formula  system  method  remark  apparent activation energy relative to the gas-phase reactant [eV]
reaction Ru(acac)2(CO)2* → Ru(CH3C(O)CHC(CH2)O)(acac)(CO)2* + H* on Ru(0001) precovered with 12.6 Si per nm²  1.59 nm² cell, acac: acetylacetonate  r2SCAN+rVV10//rev-vdW-DF2  the same calculation in rev-vdW-DF2 missed its lab check on clean surfaces' barriers; the layer has a lower arrangement that the search missed; the barrier may be far too high, as the path may not begin at the reactant's lowest pose; the surface itself rearranges; the layer rearranges into a lower form than its reference; the search may have missed a lower arrangement of the layer; only an estimate, as no saddle converged  -0.53
decomposition of surface-bound N₂H₄ to surface-bound NH₂NH and H on Mo(110) with 12.5 coadsorbed NH per nm²  surface cell area 1.12 nm²  optB88-vdW//rev-vdW-DF2  the same calculation in rev-vdW-DF2 missed its lab check on clean surfaces' barriers; the barrier may be too high, as the path starts above the reactants' lowest state; any barrier to entering the layer is left out  0.34
dissociation of adsorbed N₂H₄ into 2 adsorbed NH₂ on Rh(111) at a Cl precoverage of 6.0 nm⁻²  surface cell area 1.01 nm²  rev-vdW-DF2  this method missed its lab check on clean surfaces' barriers; the barrier may be too low, as DFT didn't follow the whole path; any barrier to entering the layer is left out  -0.96